First-principles data

Q: What does r2SCAN meta-GGA give for CuPdC (P1)?
A: The computed electronic band gap is 0.00 eV.